First-principles data

Formula; Symmetry; Functional; States at the Fermi level [per eV per atom]
Rh4PtGa5; P4/mmm; r²SCAN; 0.34